{"compound": "CsPbBr2I", "space_group": "P4/mmm", "system": "+1.6% uniaxial strain along [110]", "method": "DFT-LDA", "theoretical smallest direct gap [eV]": 1.206}
{"compound": "Cu3TaAs2I2", "space_group": "Cmm2", "method": "LDA+U", "theoretical smallest direct gap [eV]": 0.907}
{"compound": "HfZr2Se6", "space_group": "C2/m", "method": "SevenNet-l3i5+D3(BJ) (machine-learned potential)", "formation energy [eV per atom]": -1.33}
{"compound": "rutile SnO2", "space_group": "P42/mnm", "system": "+1.6% biaxial strain in the (001) plane, other dimensions held", "method": "DFT (r2SCAN)", "electron effective mass [electron masses]": 0.20, "measured": "unstrained SnO2 (P42/mnm): electron mass 0.3 m_e (density-of-states)"}
{"compound": "Pb3ZrTi2O9", "space_group": "P4/mmm", "method": "DFT (PBEsol)", "theoretical band gap [eV]": 1.59}
{"compound": "ordered W0.5Mo0.5N", "space_group": "P-3m1", "system": "+0.8% biaxial strain in the (0001) plane", "method": "DFT (PBEsol)", "density of states within about 0.2 eV of the Fermi level [states/eV per atom]": 0.434, "mean Fermi velocity [10⁵ m/s]": 7.372, "energy relative to the unstrained cell [meV/atom]": 2.800, "mean in-plane stress, positive in tension [GPa]": 5.462}
{"compound": "Al3NP2", "space_group": "P3m1", "method": "PET-MAD-S 1.6 (machine-learned potential)", "volume [Å³ per atom]": 16.9}
{"compound": "InSbSeTe2", "system": "two-dimensional crystal", "method": "HSE06@PBE", "theoretical band gap [eV]": 1.01}